DFT results

an O vacancy near the interface of orthorhombic Hf0.5Zr0.5O2(100) on amorphous Al2O3, 3.9 Å into the amorphous Al2O3 from interface 2, at a site bonded to 3 Al by r2SCAN (remark: one site in one model; a metastable level in HSE06; a nearby site is lower; a lower state of another sort isn't counted; includes a wider rearrangement of the stack; not converged with the cell's size; a lower structure may be missing; the same calculation in HSE06 missed its lab check) → transition level above valence band of orthorhombic Hf0.5Zr0.5O2 (+2/+1) 4.06 eV
wurtzite ZnO:In with 8.33% cation-site substitution and 4.17% of cation sites vacant for charge compensation, unstressed, one Zn42In4O48 SQS, uniform polarity inversion across the flat-layer hexagonal state by HSE06 on r2SCAN+rVV10 geometries (remark: not checked against measurements) → switching barrier 87.4 meV per formula unit
transition state for the protolysis reaction Co(CH2CHCH2)(CO)3 + (CH3)2NNH2 → Co(CH3N(CH3)NH)(CO)3 + CH3CHCH2 in the gas phase, on the S = 0 spin surface by ωB97X-D3(BJ) → magnitude of the imaginary frequency 1488 cm-1, total Hirshfeld charge on the first reactant's atoms -0.06 e
first intermediate in the aqueous cleavage of the Si-Si bond of Si(SiH3)2F-SiH3 (a cluster model of silicon) by F⁻ with NH4⁺, 3 further explicit waters, etchant at 1 mol/L, its parts already together, associative path; at this point: adduct by ωB97M-V/SMD//B3LYP-D4 → Si-Si Wiberg bond order (bond to the leaving group) 0.96, intrinsic atomic orbital charge on the central Si 0.58 e, intrinsic atomic orbital charge on the leaving Si 0.38 e
TaN (tantalum nitride) (P-6m2, hexagonal), cleavage through a sheet of Al on Ta sites in the (10-10) plane, WC-type structure, 2.95 Al per nm² or 1 per 4 primitive surface cells, neutral cell, cleaved between planes 1.70 Å apart, N-terminated on one side and Ta-terminated on the other by r2SCAN (remark: not checked against measurements; r2SCAN probably overstates the clean faces' magnetism) → change in the rigid work of separation per Al atom (from the pure crystal's) -3.10 eV, peak traction (in rigid separation) 49.6 GPa, relative change in the peak traction (from the pure crystal's) -21.1 %
SiHCl3* → SiCl3* + H*, Ni/Si-terminated NiSi(111), 1.9 Me-amd nm⁻² precoverage, 1.54 nm² cell, Me-amd: N,N'-dimethylacetamidinate by harmonic transition-state theory on r2SCAN+rVV10//rev-vdW-DF2 (remark: the same calculation in rev-vdW-DF2 missed its lab check on clean surfaces' barriers; the layer rearranges into a higher form than its reference, and a lower one may exist; the search may have missed a lower arrangement of the layer; any barrier to entering the layer is left out; may be too fast, as any rise to the separated fragments isn't counted) → log10 of the reaction probability per collision from the gas (300 °C, if the layer doesn't block it) -4.0
clean (111) surface of gold, etch step SF6(g) → F (on 2 Au) + SF5 (on 2 Au), where the SF5 is held only through its F, with no bond from its S to the surface (SF6 breaking its S-F bond), 1.16 nm² surface cell by r2SCAN+rVV10 (remark: the saddle covers only a later part of the step; the saddle may be that of another motion) → zero-point correction to the activation barrier (from the adsorbed state) -0.17 eV, zero-point correction to the transition-state energy (relative to the separated reactants) -0.17 eV
the reaction H2* → 2 H* on Al-terminated γ-TiAl(110) precovered with 10.2 CH3 per nm², 1.37 nm² cell by RPBE//rev-vdW-DF2 (remark: the layer has a lower arrangement that the search missed; the surface itself rearranges; counts from the reactant's rearranged layer; may include a further rebuilding of the surface) → energy of the transition state relative to the gas-phase reactant 1.50 eV, energy of the transition state less that on the clean surface, both relative to the gas 0.46 eV